Task: estimate the rev-vdW-DF2 result for the band of the O-H stretch of weakly hydrogen-bonded OH bonded to Si (the lower in wavenumber of 2 such; one mode per cell) at the reacting site before the step Hf-O-H* + AlMe3 → Hf-O-AlMe2* + CH4 (earlier: HfCl4 binds at O-H and loses Cl as HCl, then H2O replaces the grafted group's Cl with OH, releasing HCl (three times)) on α-cristobalite SiO₂(101) surface with 4.9 single silanol groups per nm² (cell area 1.6 nm²) (remark: not checked against measurements).
Answer: infrared intensity I⊥ (per cell, field perpendicular to the surface plane) 15 km/mol

Q: What does r²SCAN+rVV10 give for the band of the Sn-H stretch of SnH3 bonded to Si (one mode per cell) at the reacting site after the step SnH4(g) → SnH3* + H* (at two bonded surface atoms (bare Si and bare Si)) on Si(110) covered with hydrogen except at the reacting site (cell area 1.3 nm²) (remark: not checked against measurements; the product may have lower forms)?
A: The infrared intensity I⊥ (per cell, field perpendicular to the surface plane) is 0.8 km/mol.